bare Rh(111) surface, reaction RuCp2 → Ru(C5H5)* + C5H5* (dissociative adsorption), 0.99 nm² cell by r2SCAN+rVV10 (remark: this method missed its lab check on barriers; a barrierless path may exist; a higher saddle may lie on the way; a lower path may exist; crowded by its periodic images; r2SCAN+rVV10's magnetism here may be an artefact; the saddle covers only a later part of the step; the saddle may be that of another motion) -> Ea (relative to the path's starting point) 0.09 eV, transition-state energy relative to the separated reactants -1.86 eV, reverse activation energy 0.91 eV, overall energy barrier (largest rise from any state to a later one) 0.09 eV
gas-phase reaction H2O + Si(OCH3)(OSiH3)3 → CH3OH + Si(OH)(OSiH3)3, second reactant: a molecular model of a methoxy group; surface modeled: silica by ωB97X-D3(BJ) -> entropy of the singlet transition state relative to the separated reactants at 298 K and 1 bar -197.4 J/(mol K), ZPE correction to the singlet barrier height measured from the isolated reactants 6.3 kJ mol⁻¹
SiI2CH2CHCH2 adsorbed on Si-terminated IrSi(011) (axes b < a < c) by optB88-vdW//rev-vdW-DF2 (remark: the same calculation in rev-vdW-DF2 missed its lab check; some starts fell apart, so it may be short-lived) -> reaction energy of formation from gaseous CH4, SiH4, HI and H2 -1.18 eV
amorphous In-Ga-Zn oxide (In:Ga:Zn = 1:2:1), metal atom (of those within 4 Å) whose 1s level changes most at an O vacancy (charge +2) by r2SCAN ΔSCF (remark: not checked against measurements; a learned potential made the glass; without the cell's charged background, about 0.2 eV higher per unit of positive charge; some sites include a lasting rearrangement of the glass) -> mean Ga 2p core-level binding-energy shift over 7 Ga sites (relative to the Ga mean in the defect-free film) 0.61 eV, lowest shift in Ga 2p core-electron binding energy (ΔCEBE) among 7 gallium sites, measured from the gallium mean in the defect-free film 0.18 eV, ΔBE(Ga 2p) relative to the Ga mean in the defect-free film (max of 7 Ga sites) 1.11 eV, mean In 3d core-level binding-energy shift over 4 In sites (relative to the In mean in the defect-free film) 0.18 eV, lowest shift in In 3d core-electron binding energy (ΔCEBE) among 4 indium sites, measured from the indium mean in the defect-free film -0.14 eV, ΔBE(In 3d) relative to the In mean in the defect-free film (max of 4 In sites) 0.79 eV